Computed values

At the CCSD(T)//ωB97X-D3(BJ) level, ZrCl3⁻ formation by electron attachment to gas-phase ZrCl3I with loss of a neutral iodine atom (remark: not checked against measurements; a ground state's spin is unsure) shows a thermochemical threshold at 0 K of 1.91 eV. According to hybrid DFT (HSE06), interstitial H near the interface of amorphous HfO2 on amorphous In3GaZn2O8 (7.0 Å into the amorphous In3GaZn2O8 from interface 2, bonded to 1 O at charge +1, bonded to 2 In at charge -1) (remark: one site in one model; one charge is only metastable; the glass itself may hold the carrier; its depth differs with its charge; this method missed its lab check; includes rebonding) has a 1D configuration coordinate offset ΔQ, charge states +1/-1 of 13.4 amu^½ Å. According to ωB97M-V/SMD//B3LYP-D4 with no outer waters, [Mn(NH3)(H2O)5]3+ in water (octahedrally coordinated, four unpaired electrons, S = 2) has an intrinsic atomic orbital (IAO) charge of the Mn atom of 1.76 e, an intrinsic atomic orbital charge on the ammonia ligand of 0.39 e, an average IAO charge per water ligand of 0.17 e, an IAO partial charge of the most positively charged hydrogen atom of 0.464 e and a spin population on Mn of 3.94. According to transition-state theory on r2SCAN+rVV10, the reaction O-H* + Ru(tmm)(CO)3 → O-Ru(CO)3(tmm·H)* (Ru(tmm)(CO)3 = tricarbonyl(trimethylenemethane)ruthenium) at a full inhibitor layer of 3-hexyne (bound by hexyne + H* → C6H11*; 2.8 per nm²), less one molecule per cell, on model native oxide of Cu: Cu2O(100), bridging OH coverage 5.6 per nm² (1.43 nm² periodic slab, gas held at 10 Pa) (remark: not checked against measurements; the product can fall back, so it assumes a further step that takes 1 s; with estimated vibrations) has a log10 of the net rate per site in s⁻¹ at 150 °C, ignoring competing reactions of -13.3, a log10 of the net rate per site in s⁻¹ at 250 °C, ignoring competing reactions of -13.4 and a log10 of the net rate per site in s⁻¹ at 350 °C, ignoring competing reactions of -13.4. At the r2SCAN+rVV10 level, vacancy-compensated Gd-doped Pca2₁ Hf0.5Zr0.5O2, Gd on 6.25% of cation sites and vacancies on 1.56% of O sites (epitaxially strained to the (001) plane of the polar phase at 0% biaxial strain, in its own lowest-energy orientation, single Hf15Zr15Gd2O63 SQS) shows a cell volume normalised by the number of cation sites of 33.94 Å3 and an average in-plane stress (positive = tensile, negative = compressive) of 0.0 GPa. At the r2SCAN-D4//ωB97X-D3(BJ) level, the gas-phase dissociative ionization e⁻ + IrCp(thf) → Ir(thf)⁺ (rearranged) + Cp + 2 e⁻ (thf: tetrahydrofuran) (remark: not checked against measurements; a ground state's spin is unsure) shows a thermochemical threshold at 0 K of 8.38 eV. At the transition-state theory on rev-vdW-DF2//r2SCAN+rVV10 level, the reaction MoF6 → MoF6* (between the inhibitors) at a full inhibitor layer of butylphosphonic acid (bound by BuPO3H2 → PC4H10O3* + ½ H2; 5.6 per nm²), less one molecule per cell, on pristine (100) surface of TiN (1.78 nm² periodic slab, gas held at 10 Pa) (remark: not checked against measurements; from a constrained structure, not a true saddle; the adsorbed precursor is ionized, so this holds only at about one per cell; the top may be a constrained point on the way into the layer; with estimated vibrations) shows a log10 of the net rate per site in s⁻¹ at 250 °C, ignoring competing reactions of 4.2, a log10 of the net rate per site in s⁻¹ at 400 °C, ignoring competing reactions of 2.7 and a log10 of the net rate per site in s⁻¹ at 550 °C, ignoring competing reactions of -0.3. According to r2SCAN+rVV10, t-phase Hf0.5Zr0.5O2 (P42/nmc) with 6.25% Ca (cation-site basis) and 3.12% compensating O vacancies (O-site basis) (epitaxially strained to the (111) plane of the polar phase at 0% biaxial strain, in its own lowest-energy orientation, single Hf15Zr15Ca2O62 SQS) (remark: not checked against measurements; the tetragonal cell is distorted, and is tetragonal only on average) has a mean electronic dielectric constant of 4.79. According to CCSD(T)//ωB97X-D3(BJ), the gas-phase dissociative electron attachment e⁻ + IrO2I → IrO2⁻ + I (remark: not checked against measurements; some of this molecule's thresholds have a large triples correction) has a thermochemical threshold at 0 K of -1.04 eV. At the DFT-PBEsol level, rutile-structured TiO2 with Ti-site Ge substitution (1 in 8 f.u.) (pseudomorphic (101) film on MoO2, P1 symmetry) (remark: not checked against measurements) shows a lowest Γ-point optical phonon frequency (24-atom cell, no LO-TO splitting) of 60 cm^-1 and a maximum optical phonon frequency at Γ (24-atom cell, LO–TO splitting neglected) of 759 cm^-1. At the transition-state theory on rev-vdW-DF2//r2SCAN+rVV10 level, the reaction H2O(g) → OH* + H* (dissociative adsorption) at two bonded surface atoms (bare Si and bare Si) on H-terminated Si(110) except at the reaction site (periodic surface cell, 1.25 nm²) (remark: r2SCAN+rVV10 missed its lab check on barriers) shows a log10[k(800 °C)/s⁻¹], starting from the adsorbed state of 10.9 and a log10[k(1000 °C)/s⁻¹], starting from the adsorbed state of 11.2. According to LAK on r2SCAN geometries, an O atom (bonded to 2 In, 1 Ga and 1 Zn at 1.85 to 2.19 Å) in amorphous InGaZnO4 (cooled at 3 K/ps) (defect-free, quenched sample 8) (remark: such values missed their lab check; a learned potential made the glass) has a ¹⁷O quadrupole coupling C_Q (eQV_zz/h) of 2.13 MHz.